1. (201)-oriented Ce2(CN2)NCl surface (space group Cmmm), slab: large: learned potential, on a structure that it relaxed and DFT didn't E_ads(O) from an ML potential on its own relaxed geometry without DFT relaxation -0.349 eV
2. monoclinic Nb6C5 (space group C2/m), (131) surface, slab: large: learned potential, on a structure that it relaxed and DFT didn't E_ads(O) from an ML potential on its own relaxed geometry without DFT relaxation -1.376 eV
3. Sc2Co21B6 (space group Fm-3m), (111) surface, slab: large: learned potential, on a structure that it relaxed and DFT didn't E_ads(O) from an ML potential on its own relaxed geometry without DFT relaxation -0.78 eV
4. (110)-oriented manganese distannide surface (space group I4/mcm), slab: large: learned potential, on a structure that it relaxed and DFT didn't E_ads(O) from an ML potential on its own relaxed geometry without DFT relaxation -0.266 eV